Relaxed structures from a DFT study of an O dangling bond (backed by one Ge) near the interface of GeO2 on Ge(110)

They can include metastable forms and reference structures, such as a clean host or a free molecule. Learned potentials proposed many of the starting structures, and made any amorphous part.

A periodic cell (Ge254H7O142, charge +1), relaxed in HSE06:
403
Lattice="11.3532 12.0419 0 -11.3532 12.0419 0 -0.2367 0.3268 27.2834" pbc="T T T"
Ge -2.86 6.148 0.683
Ge 2.623 6.177 0.707
Ge -8.592 14.154 0.68
Ge 2.77 14.165 0.703
Ge -8.702 10.085 0.822
Ge -2.963 10.122 0.795
Ge 2.662 10.089 0.798
Ge 8.386 10.113 0.826
Ge 1.332 12.192 0.845
Ge -2.873 18.179 0.755
Ge 2.613 18.215 0.783
Ge 1.322 4.088 0.875
Ge -10.034 12.175 0.85
Ge -4.276 12.169 0.926
Ge -4.097 16.043 0.857
Ge 1.308 16.129 0.886
Ge 7.26 16.05 0.87
Ge -4.298 8.111 1.033
Ge 1.189 8.149 0.979
Ge 7.079 12.165 0.951
Ge -2.72 14.012 0.991
Ge 8.638 14.005 0.972
Ge 7.047 8.104 1.056
Ge 1.188 20.188 1.061
Ge 4.212 6.089 2.691
Ge -7.117 14.146 2.695
Ge 4.251 14.155 2.716
Ge 4.225 18.13 2.732
Ge -1.49 6.094 2.793
Ge -7.194 10.086 2.821
Ge -1.543 10.127 2.824
Ge 4.152 10.094 2.826
Ge -5.779 12.097 2.834
Ge -5.656 16.132 2.783
Ge 5.717 16.137 2.819
Ge -1.483 18.133 2.838
Ge -0.025 0.034 2.916
Ge -0.026 4.114 2.926
Ge -0.015 12.072 2.905
Ge 5.578 12.099 2.872
Ge -0.019 16.153 2.947
Ge -1.552 22.169 2.86
Ge -1.373 2.073 2.975
Ge -5.73 8.095 2.989
Ge -0.13 8.125 2.988
Ge 5.604 8.096 2.996
Ge -1.361 14.113 2.977
Ge -0.139 20.17 3.06
Ge -8.553 14.114 4.744
Ge -2.902 6.072 4.838
Ge 2.817 6.07 4.771
Ge -4.348 12.103 4.838
Ge 2.811 14.112 4.764
Ge -4.327 16.114 4.849
Ge 2.827 18.119 4.809
Ge 1.394 4.081 4.896
Ge 1.38 8.07 4.887
Ge -8.557 10.073 4.866
Ge -2.917 10.109 4.854
Ge 2.798 10.072 4.877
Ge 8.425 10.106 4.889
Ge -9.952 12.083 4.888
Ge 1.408 12.083 4.879
Ge 6.997 12.101 4.899
Ge -2.905 14.102 4.873
Ge 8.444 14.098 4.892
Ge 1.41 16.127 4.912
Ge 7.031 16.115 4.887
Ge -2.907 18.112 4.862
Ge -4.314 8.084 4.972
Ge 7.027 8.08 4.978
Ge 1.38 20.115 4.955
Ge 4.2 6.058 6.823
Ge -0.06 8.057 6.849
Ge -1.47 10.077 6.839
Ge -5.751 12.093 6.839
Ge -7.174 14.095 6.795
Ge 4.182 14.088 6.826
Ge -5.741 16.094 6.845
Ge -1.487 2.035 6.891
Ge -0.061 4.045 6.883
Ge -1.48 6.051 6.859
Ge -7.145 10.068 6.869
Ge 4.207 10.063 6.899
Ge -0.045 12.088 6.861
Ge 5.605 12.086 6.93
Ge -1.466 14.096 6.861
Ge -0.04 16.101 6.898
Ge 5.604 16.087 6.88
Ge -1.475 18.101 6.88
Ge 4.21 18.11 6.857
Ge -0.057 20.103 6.931
Ge -1.481 22.115 6.876
Ge -0.054 24.12 6.877
Ge -5.725 8.065 6.969
Ge 5.62 8.055 6.976
Ge 2.766 6.028 8.83
Ge 1.354 8.033 8.826
Ge -2.903 10.059 8.841
Ge -4.301 12.079 8.809
Ge -8.597 14.068 8.813
Ge -2.888 14.089 8.846
Ge -4.305 16.088 8.835
Ge 1.327 4.031 8.903
Ge -2.919 6.013 8.874
Ge -8.582 10.052 8.862
Ge 2.764 10.057 8.895
Ge 8.458 10.054 8.896
Ge -10.012 12.059 8.89
Ge 1.357 12.074 8.874
Ge 2.78 14.084 8.857
Ge 8.45 14.06 8.9
Ge 1.365 16.105 8.915
Ge 7.021 16.059 8.88
Ge -2.875 18.085 8.916
Ge 2.795 18.097 8.876
Ge 1.351 20.085 8.929
Ge -4.304 8.036 8.968
Ge 7.047 8.043 8.974
Ge 7.031 12.054 8.951
Ge -0.172 7.973 10.721
Ge 4.199 6.006 10.834
Ge -7.111 10.024 10.819
Ge -1.489 10.03 10.835
Ge -5.718 12.039 10.79
Ge -0.102 12.072 10.845
Ge -7.144 14.047 10.788
Ge -1.464 14.112 10.836
Ge -5.736 16.052 10.811
Ge -1.53 1.999 10.928
Ge -0.109 4.009 10.92
Ge -1.579 5.987 10.935
Ge 4.214 10.038 10.899
Ge 4.231 14.062 10.853
Ge -0.038 16.097 10.938
Ge 5.645 16.076 10.91
Ge 4.205 18.063 10.9
Ge -0.05 20.087 10.948
Ge -1.488 22.072 10.897
Ge -0.081 24.084 10.904
Ge -5.712 8.017 10.999
Ge 5.6 8.024 10.98
Ge 5.629 12.042 11.001
Ge -1.513 18.094 10.985
Ge 1.313 7.944 12.6
Ge 2.592 9.999 12.733
Ge -4.181 12.036 12.692
Ge 2.762 5.981 12.816
Ge -8.436 10.052 12.846
Ge -9.935 11.986 12.842
Ge 1.324 12.073 12.823
Ge -8.574 14.015 12.774
Ge -2.878 14.085 12.812
Ge -4.396 16.034 12.85
Ge 1.351 3.974 12.893
Ge -2.864 9.963 12.857
Ge 8.488 10.016 12.927
Ge 2.85 14.001 12.862
Ge 8.382 14.035 12.937
Ge 2.777 18.062 12.904
Ge 1.442 20.109 12.904
Ge -2.929 6.064 13.047
Ge 1.391 16.011 12.953
Ge 6.966 16.068 12.993
Ge -3.028 18.083 12.989
Ge -4.386 8.053 13.116
Ge 6.946 8.112 13.055
Ge 7.03 11.965 13.062
Ge 0.118 8.068 14.672
Ge -5.489 12.164 14.687
Ge -1.431 1.894 14.822
Ge 4.188 6.01 14.831
Ge -1.423 9.962 14.837
Ge -0.125 11.987 14.785
Ge -7.158 13.929 14.754
Ge -5.877 15.992 14.817
Ge -0.039 20.048 14.847
Ge -0.03 23.991 14.807
Ge -0.105 3.944 14.888
Ge -7.003 10.25 14.864
Ge 4.2 13.872 14.944
Ge -1.533 13.975 14.855
Ge -0.16 16.011 14.884
Ge -1.475 18.072 14.889
Ge -1.443 22.023 14.899
Ge -1.314 6.068 14.992
Ge 3.305 9.498 15.015
Ge 5.447 16.058 14.978
Ge 4.103 18.148 14.976
Ge 5.393 8.092 15.087
Ge -5.86 8.119 15.215
Ge 5.986 12.122 15.396
O 1.743 8.341 15.764
O -8.289 10.624 16.017
O 3.392 10.93 16.028
H -2.25 9.846 16.118
O -4.339 12.316 16.081
O -8.231 13.58 16.126
O 2.829 13.727 16.079
O -4.633 15.947 16.082
H 9.048 10.015 16.162
O 6.705 16.307 16.2
O 0.755 11.719 16.327
O 6.946 13.272 16.312
O 0.849 4.033 16.384
O 3.227 6.019 16.35
O 6.174 10.687 16.449
O -10.586 11.959 16.394
O 0.789 16.14 16.382
O 2.996 18.215 16.363
O 0.767 20.067 16.427
O -2.303 18.311 16.45
O -2.087 6.401 16.555
Ge -8.886 12.084 16.749
Ge 2.368 12.185 16.737
Ge -2.948 13.229 16.693
O 5.951 8.044 16.78
Ge 8.613 13.5 16.806
O -5.234 8.055 16.888
Ge 2.38 7.3 17.135
H -5.073 11.349 17.187
Ge 2.015 19.281 17.324
O -5.794 10.772 17.508
Ge 6.187 9.5 17.746
O -2.131 12.048 17.746
O -0.194 13.937 17.733
Ge -4.505 15.708 17.803
O -0.138 1.954 17.896
O 9.187 12.212 17.887
O -3.445 14.347 17.948
O 8.41 14.853 17.9
Ge 0.223 15.612 17.941
Ge 7.039 15.911 17.857
Ge 0.279 3.621 17.98
O 3.18 8.583 17.963
Ge -2.25 17.819 18.117
O 2.882 20.57 18.099
Ge -2.089 5.92 18.233
Ge -5.275 9.263 18.18
O 1.384 6.515 18.312
O -8.587 12.177 18.449
O 2.736 12.296 18.417
O 7.74 9.31 18.525
O -1.139 16.543 18.474
O -3.828 17.153 18.487
O -0.902 4.722 18.611
O -3.692 5.322 18.593
O -6.007 15.275 18.568
O 1.308 18.315 18.587
O 5.632 15.253 18.658
O -3.65 9.31 18.817
Ge -0.937 12.756 18.803
Ge 10.461 12.799 18.934
O 1.62 3.767 19.066
O 1.503 15.614 19.105
O 5.158 9.75 19.159
O -1.971 19.174 19.182
O -1.783 7.276 19.294
O 3.85 5.416 19.412
O 0.174 11.542 19.371
O 3.839 17.269 19.404
Ge 2.105 5.373 19.476
O 0.175 23.574 19.453
O -6.28 9.026 19.581
Ge 3.596 9.096 19.596
Ge 2.107 17.157 19.629
Ge -7.99 8.856 19.744
Ge 1.84 11.777 19.824
Ge -3.19 20.253 19.82
Ge -9.484 11.7 19.86
Ge -3.05 8.222 20.035
Ge 4.867 16.007 20.034
Ge -6.6 16.078 19.997
O -1.446 13.683 20.162
O -1.418 1.69 20.283
O 2.502 10.247 20.281
O -4.552 19.286 20.337
O -8.866 10.188 20.439
O -4.359 7.18 20.496
O 3.461 7.857 20.821
O -5.197 16.504 20.928
O 3.126 19.62 20.887
O 1.548 5.805 21.046
O 3.728 15.108 20.974
O -7.689 15.213 21.022
O 6.187 16.488 21.045
O -9.353 12.915 21.094
O 1.971 12.913 21.122
O -2.672 21.129 21.244
O 1.551 17.421 21.252
O 7.53 12.795 21.364
O -3.821 12.85 21.357
O -2.568 9.103 21.463
Ge -4.676 18.036 21.541
O -6.634 12.643 21.614
Ge -2.325 13.684 21.642
Ge -4.637 5.965 21.677
O 4.68 12.568 21.681
Ge 9.003 13.653 21.724
Ge -7.991 13.705 21.83
Ge 2.191 7.204 21.856
Ge 3.354 13.668 21.863
O -2.563 15.348 21.997
Ge 1.979 18.936 21.991
O -2.704 3.236 22.144
O 0.819 8.25 22.069
O 6.254 10.425 22.174
O -5.055 10.47 22.211
O 0.57 19.939 22.202
Ge -5.113 12.215 22.329
Ge 6.235 12.167 22.342
O -3.231 17.854 22.519
O 5.367 6.539 22.563
O -5.99 6.565 22.606
Ge 7.711 9.569 22.628
O -3.25 5.77 22.725
Ge -3.632 9.612 22.768
O -1.348 13.08 22.94
O 10.022 13.037 22.985
O 0.041 22.585 23.04
O 0.064 10.671 23.089
O 2.715 6.593 23.412
Ge -2.696 16.403 23.356
Ge -2.732 4.292 23.506
Ge 0.343 9.032 23.544
O -8.436 13.969 23.494
O 2.884 13.985 23.506
O 2.684 18.536 23.532
O 8.567 10.748 23.55
Ge 0.27 20.959 23.578
O 7.264 8.285 23.693
O -2.792 10.799 23.695
Ge 10.111 11.496 23.748
O -4.126 8.328 23.813
Ge -1.254 11.579 23.78
Ge 5.793 7.409 23.998
O -4.992 12.84 23.955
O 6.397 12.794 23.964
Ge -5.592 7.42 24.055
O -1.15 4.51 24.194
O -1.164 16.636 24.165
O -1.117 8.391 24.31
O -6.791 16.013 24.351
O 4.553 15.991 24.383
O -1.185 20.444 24.432
O -3.917 15.866 24.484
O -6.897 8.456 24.593
O 4.51 8.463 24.56
O 1.623 8.781 24.73
O 7.432 15.841 24.686
O 1.59 20.789 24.73
O 1.756 4.273 24.766
Ge -8.269 15.17 24.752
Ge 3.058 15.172 24.777
O 1.743 16.328 24.819
Ge 2.065 7.077 24.951
H -7.38 12.299 25.022
H 4.001 12.281 25.015
Ge 2.045 19.104 25.038
O 0.213 2.145 25.2
Ge 0.092 3.899 25.247
O 0.155 14.239 25.168
Ge 0.054 15.993 25.245
Ge -5.366 16.556 25.182
O -5.182 18.286 25.224
O -5.228 6.242 25.277
Ge -5.907 12.222 25.326
Ge 5.47 12.197 25.34
Ge 5.94 16.554 25.266
O 0.473 6.413 25.409
O 10.421 11.649 25.445
O -0.926 11.714 25.472
O 0.445 18.451 25.49
O 6.016 10.543 25.637
O -5.375 10.562 25.619
Ge -0.873 7.493 25.8
Ge -0.901 19.527 25.896
Ge -6.599 9.396 26.043
Ge 4.789 9.37 26.036
O 3.085 6.733 26.325
O -8.116 14.396 26.316
O 3.217 14.377 26.328
Ge -0.512 1.045 26.364
O -2.251 6.614 26.38
Ge -0.509 13.153 26.379
O 3.073 18.797 26.407
O -2.273 18.632 26.452
O -7.983 10.292 26.599
O 3.415 10.281 26.598
H -2.315 10.415 26.841
O -5.429 13.046 26.78
O 5.918 13.028 26.801
O -2.015 13.946 26.82
O 9.35 13.908 26.81
O -5.53 16.119 26.849
O -0.216 4.28 26.934
H 9.04 10.408 26.875
O 5.74 16.145 26.936
O -0.238 16.316 26.952
O -0.383 8.581 27.073
O -5.959 8.332 27.24
O 5.415 8.29 27.226
O -0.4 20.605 27.169

A periodic cell (Ge254H7O142, net moment 1 μB), relaxed in HSE06:
403
Lattice="11.3532 12.0419 0 -11.3532 12.0419 0 -0.2367 0.3268 27.2834" pbc="T T T"
Ge -2.884 6.132 0.748
Ge -8.586 14.15 0.7
Ge 2.773 14.148 0.692
Ge -2.877 18.173 0.749
Ge 2.615 6.172 0.765
Ge -8.699 10.079 0.81
Ge -2.958 10.117 0.803
Ge 2.659 10.076 0.805
Ge 8.395 10.115 0.808
Ge 1.333 12.175 0.849
Ge 2.616 18.212 0.768
Ge 1.321 4.079 0.89
Ge -10.026 12.176 0.853
Ge -4.27 12.166 0.924
Ge 7.082 12.163 0.926
Ge -4.098 16.034 0.875
Ge 7.25 16.033 0.878
Ge 1.324 16.118 0.885
Ge -4.304 8.111 1.044
Ge 1.188 8.142 1.045
Ge 7.053 8.107 1.046
Ge -2.706 14.001 0.971
Ge 8.644 14 0.968
Ge 1.188 20.183 1.045
Ge 4.225 6.103 2.717
Ge -7.107 14.162 2.707
Ge 4.248 14.161 2.704
Ge 4.225 18.145 2.72
Ge -1.485 6.106 2.827
Ge -7.196 10.104 2.814
Ge -1.542 10.141 2.836
Ge 4.159 10.103 2.814
Ge -5.774 12.111 2.834
Ge 5.581 12.11 2.839
Ge -5.645 16.144 2.808
Ge 5.708 16.144 2.813
Ge -1.481 18.147 2.827
Ge -1.543 22.183 2.842
Ge -0.017 0.046 2.914
Ge -0.019 4.128 2.939
Ge -0.013 12.086 2.909
Ge -0.014 16.168 2.936
Ge -1.363 2.088 2.965
Ge -5.736 8.115 2.993
Ge -0.134 8.141 3.045
Ge 5.618 8.114 2.993
Ge -1.357 14.129 2.964
Ge -0.133 20.184 3.047
Ge 2.831 6.103 4.793
Ge -4.343 12.131 4.838
Ge 7.009 12.13 4.848
Ge -8.541 14.143 4.753
Ge 2.814 14.141 4.75
Ge 2.831 18.146 4.796
Ge 1.409 4.114 4.901
Ge -2.9 6.101 4.855
Ge 1.388 8.1 4.938
Ge -8.551 10.102 4.862
Ge -2.915 10.137 4.861
Ge 2.804 10.101 4.864
Ge 8.437 10.137 4.868
Ge -9.944 12.113 4.885
Ge 1.412 12.111 4.881
Ge -2.899 14.13 4.867
Ge 8.452 14.13 4.871
Ge -4.317 16.143 4.869
Ge 7.035 16.144 4.874
Ge 1.413 16.156 4.899
Ge -2.899 18.142 4.854
Ge 1.387 20.143 4.941
Ge -4.313 8.114 4.971
Ge 7.041 8.113 4.973
Ge 4.22 6.111 6.838
Ge -1.467 10.117 6.846
Ge -5.738 12.135 6.843
Ge -7.159 14.139 6.802
Ge 4.195 14.135 6.801
Ge 4.219 18.153 6.841
Ge -1.468 2.092 6.862
Ge -0.044 4.101 6.881
Ge -1.471 6.101 6.87
Ge -0.051 8.103 6.909
Ge -7.135 10.111 6.863
Ge 4.22 10.11 6.869
Ge -11.4 12.127 6.865
Ge -0.043 12.126 6.862
Ge 5.617 12.133 6.857
Ge -1.463 14.135 6.857
Ge -5.729 16.139 6.865
Ge -0.041 16.144 6.878
Ge 5.621 16.137 6.869
Ge -1.471 18.144 6.868
Ge -0.052 20.146 6.913
Ge -1.47 22.16 6.854
Ge -5.717 8.108 6.968
Ge 5.638 8.107 6.972
Ge 2.794 6.108 8.846
Ge -8.579 10.111 8.847
Ge -4.29 12.132 8.816
Ge 7.058 12.127 8.841
Ge -8.588 14.135 8.812
Ge 2.77 14.135 8.812
Ge 2.793 18.151 8.85
Ge 1.363 4.115 8.887
Ge -2.879 6.095 8.898
Ge 1.361 8.098 8.902
Ge -2.886 10.111 8.853
Ge 2.777 10.11 8.861
Ge 8.47 10.112 8.868
Ge -9.999 12.122 8.873
Ge 1.359 12.122 8.872
Ge -2.875 14.14 8.853
Ge 8.475 14.135 8.862
Ge -4.296 16.143 8.859
Ge 7.049 16.136 8.865
Ge 1.367 16.156 8.884
Ge -2.871 18.147 8.901
Ge 1.359 20.142 8.906
Ge -4.295 8.097 8.967
Ge 7.057 8.101 8.975
Ge -7.118 10.1 10.809
Ge -1.47 10.097 10.85
Ge 4.24 10.099 10.843
Ge -5.731 12.119 10.781
Ge 5.626 12.123 10.821
Ge -7.146 14.13 10.793
Ge 4.207 14.132 10.797
Ge -1.451 14.171 10.846
Ge -5.736 16.135 10.837
Ge 5.618 16.136 10.85
Ge -1.452 2.122 10.853
Ge -0.051 4.123 10.899
Ge 4.206 6.096 10.864
Ge -0.064 8.095 10.895
Ge -0.072 12.121 10.868
Ge -0.048 16.174 10.894
Ge 4.201 18.137 10.87
Ge -0.038 20.154 10.923
Ge -1.47 22.141 10.868
Ge -0.067 24.163 10.879
Ge -1.521 6.102 10.96
Ge -5.722 8.094 10.984
Ge 5.64 8.092 11.001
Ge -1.5 18.159 10.956
Ge -4.202 12.124 12.677
Ge 7.15 12.132 12.728
Ge -8.449 10.141 12.835
Ge -2.879 10.068 12.844
Ge 2.825 10.104 12.82
Ge -9.939 12.079 12.829
Ge 1.402 12.083 12.83
Ge -8.568 14.105 12.786
Ge 2.769 14.117 12.776
Ge -2.899 14.17 12.807
Ge 8.466 14.172 12.824
Ge 1.357 4.064 12.909
Ge 2.766 6.086 12.856
Ge 1.404 8.111 12.866
Ge 8.483 10.079 12.875
Ge -4.417 16.132 12.892
Ge 1.354 16.12 12.905
Ge 6.935 16.128 12.91
Ge 2.785 18.143 12.883
Ge 1.443 20.186 12.89
Ge -2.992 6.101 12.985
Ge -2.976 18.135 12.972
Ge -4.382 8.138 13.083
Ge 6.996 8.128 13.092
Ge -5.487 12.295 14.687
Ge -1.475 1.944 14.811
Ge -0.052 8.062 14.824
Ge -1.478 10.03 14.831
Ge -6.999 10.374 14.836
Ge -0.08 12.002 14.765
Ge 5.92 12.409 14.772
Ge -1.502 13.986 14.802
Ge -7.157 14.069 14.779
Ge 4.155 14.087 14.771
Ge -0.046 20.108 14.833
Ge -0.044 24.058 14.785
Ge -0.155 4.001 14.868
Ge -1.453 6.07 14.914
Ge 4.092 6.219 14.921
Ge -0.156 16.04 14.867
Ge -5.921 16.181 14.881
Ge 5.428 16.183 14.901
Ge -1.449 18.11 14.907
Ge 4.13 18.28 14.949
Ge -1.457 22.09 14.857
Ge 5.547 8.154 15.194
Ge -5.847 8.254 15.181
Ge 4.888 10.456 15.696
O 3.162 10.82 15.839
H -2.364 10.026 16.077
H 9.005 10.064 16.103
O -8.229 10.698 16.059
O -4.32 12.382 16.067
O -8.247 13.663 16.125
O 3.028 13.717 16.104
O -4.646 16.045 16.108
O 6.703 16.114 16.13
O 6.942 12.808 16.164
O 2.992 6.223 16.315
O 0.765 11.914 16.328
O 0.832 16.109 16.346
O 3.002 18.269 16.322
O 0.809 4.094 16.36
O 0.819 8.144 16.373
O -10.57 11.98 16.355
O 0.789 20.146 16.401
O -2.234 6.329 16.497
O -2.25 18.352 16.484
Ge -8.882 12.157 16.743
Ge 2.441 12.177 16.684
Ge -2.893 13.259 16.665
Ge 8.496 13.365 16.71
O 6.159 7.87 16.878
O -5.22 8.182 16.853
H -5.031 11.436 17.202
Ge 2.039 7.317 17.274
O 5.561 10.559 17.338
Ge 2.025 19.331 17.291
O -5.739 10.9 17.609
O -2.116 12.065 17.733
O -0.204 1.949 17.791
O 9.207 12.126 17.773
O -0.193 13.955 17.758
Ge -4.451 15.743 17.81
Ge 6.95 15.807 17.823
Ge 0.249 3.606 17.937
O -3.365 14.404 17.901
O 8.187 14.609 17.908
Ge 0.267 15.612 17.917
O 2.964 8.575 18.044
Ge 6.095 9.117 18.142
Ge -2.186 17.836 18.144
O 2.913 20.592 18.081
Ge -2.175 5.85 18.169
Ge -5.255 9.346 18.187
O 2.77 12.203 18.385
O -8.616 12.258 18.45
O -1.027 4.611 18.534
O -3.767 5.216 18.543
O -1.07 16.56 18.468
O -3.757 17.161 18.532
O 1.323 18.349 18.545
O 1.34 6.374 18.555
O -5.924 15.248 18.598
O 5.507 15.237 18.62
O 7.71 9.224 18.791
O -3.638 9.31 18.842
Ge -0.915 12.748 18.803
Ge 10.428 12.782 18.834
O 1.576 3.636 19.048
O 1.564 15.638 19.063
O -1.848 7.186 19.249
O -1.842 19.155 19.241
O 0.186 11.524 19.369
O 3.85 17.309 19.45
O 0.155 23.577 19.391
O 3.843 5.296 19.483
Ge 2.103 5.193 19.598
O 5.117 8.992 19.586
O -6.272 9.063 19.574
Ge 2.113 17.195 19.598
Ge -7.98 8.879 19.73
Ge 3.396 8.87 19.716
Ge -9.517 11.713 19.833
Ge 1.87 11.711 19.793
Ge -3.074 8.161 20.018
Ge -6.557 15.988 20.04
Ge 4.833 15.991 20.036
Ge -3.063 20.15 19.995
O -1.442 1.652 20.208
O -1.467 13.658 20.165
O -8.889 10.2 20.395
O 2.517 10.213 20.374
O -4.386 19.107 20.421
O -4.397 7.126 20.461
O 3.106 7.62 20.878
O 3.134 19.657 20.892
O -7.676 15.101 21.011
O 3.714 15.103 21.006
O -5.188 16.397 21.026
O 6.185 16.432 21.028
O -9.394 12.865 21.128
O 1.991 12.88 21.072
O 1.497 5.429 21.208
O 1.528 17.451 21.212
O -3.833 12.783 21.349
O 7.536 12.779 21.352
O -2.58 21.015 21.434
O -2.577 9.001 21.469
Ge -2.337 13.618 21.647
Ge -4.661 17.927 21.64
Ge -4.652 5.916 21.654
O -6.67 12.545 21.664
O 4.696 12.536 21.662
Ge 9.019 13.629 21.673
Ge 3.358 13.626 21.841
Ge -8.015 13.626 21.857
Ge 1.956 6.919 21.969
Ge 1.978 18.948 21.97
O -2.645 3.219 22.112
O -2.617 15.259 22.081
O 0.546 7.913 22.186
O -5.061 10.402 22.206
O 6.303 10.393 22.186
O 0.562 19.937 22.184
Ge -5.119 12.146 22.331
Ge 6.249 12.137 22.327
O -5.998 6.518 22.596
O 5.354 6.518 22.574
O -3.259 5.737 22.699
Ge 7.726 9.532 22.732
O -3.267 17.761 22.684
Ge -3.636 9.547 22.762
O -1.324 13 22.914
O 10.029 13.004 22.94
O 0.017 10.535 23.038
O 0.025 22.568 23.033
Ge -2.719 4.266 23.479
O 2.658 6.487 23.507
O -8.468 13.932 23.513
O 2.885 13.931 23.492
Ge -2.714 16.292 23.459
O 2.67 18.52 23.513
Ge 0.243 8.912 23.573
O 8.562 10.734 23.644
Ge 0.252 20.943 23.565
O -2.804 10.752 23.675
O -4.136 8.279 23.824
O 7.225 8.268 23.798
Ge -1.249 11.5 23.754
Ge 10.111 11.49 23.752
O -4.973 12.789 23.948
O 6.392 12.773 23.947
Ge -5.603 7.372 24.047
Ge 5.758 7.364 24.027
O -1.156 4.514 24.206
O -1.158 16.555 24.199
O -1.202 8.378 24.432
O -6.791 15.944 24.37
O 4.564 15.937 24.37
O -1.194 20.41 24.423
O -6.899 8.422 24.587
O 4.465 8.412 24.579
O -3.915 15.779 24.622
O 7.438 15.8 24.649
O 1.573 8.739 24.716
O 1.577 20.775 24.715
O 1.753 4.249 24.819
Ge -8.287 15.13 24.77
Ge 3.065 15.122 24.758
O 1.754 16.285 24.807
Ge 2.035 7.056 25.02
H -7.368 12.279 25.02
H 3.992 12.267 25.008
Ge 2.041 19.093 25.022
O 0.191 2.136 25.182
O 0.186 14.179 25.173
Ge -5.39 16.499 25.236
Ge 5.951 16.506 25.249
O -5.222 18.229 25.245
Ge 0.077 3.887 25.264
O -5.241 6.195 25.268
Ge -5.895 12.192 25.322
Ge 5.464 12.18 25.319
Ge 0.078 15.931 25.256
O 10.456 11.644 25.442
O -0.895 11.653 25.442
O 0.446 6.392 25.488
O 0.449 18.428 25.485
O -5.372 10.531 25.62
O 5.988 10.52 25.618
Ge -0.905 7.462 25.892
Ge -0.9 19.499 25.887
Ge 4.765 9.348 26.032
Ge -6.596 9.362 26.037
O 3.221 14.345 26.32
O -8.125 14.357 26.333
Ge -0.505 1.042 26.366
O 3.07 6.755 26.387
Ge -0.501 13.09 26.366
O -2.269 18.604 26.449
O 3.072 18.793 26.391
O -2.273 6.563 26.451
O -7.977 10.266 26.591
O 3.385 10.253 26.589
H -2.313 10.409 26.846
O -5.415 13.029 26.768
O 5.933 13.018 26.768
O -2.005 13.893 26.803
O 9.345 13.889 26.802
H 9.043 10.408 26.854
O -5.582 16.109 26.912
O 5.756 16.108 26.923
O -0.226 4.238 26.959
O -0.221 16.277 26.953
O -5.948 8.301 27.232
O 5.414 8.287 27.227
O -0.406 8.549 27.16
O -0.402 20.588 27.154
